First-principles data

PrP5 (P2_1/m) by r2SCAN + spin-orbit coupling (remark: The undoped crystal's own electrons and holes change the coefficient by 10 μV/K or more up to 10¹⁸ per cm³ at 300 K, up to 10²⁰ at 600 K and up to 10²⁰ at 900 K, and the second set's often at heavier doping and lower temperature too. Those values, of which some even have their sign reversed, hang on the gap, and on giving electrons and holes the same relaxation time. r2SCAN usually makes a gap too narrow. In the DFT code and without spin-orbit coupling, HSE06 gives these bands a gap of 0.53 eV) => undoped electrical conductivity over relaxation time along the third principal axis at 300 K 0.060 ×10¹⁸ per Ω m s, undoped electrical conductivity over relaxation time along the third principal axis at 600 K 0.67 ×10¹⁸ per Ω m s, undoped electrical conductivity over relaxation time along the third principal axis at 900 K 2.0 ×10¹⁸ per Ω m s
CaBiRuO6 (P-31c) by r2SCAN and HSE06 => highest LO frequency of the IR-active modes 667 cm-1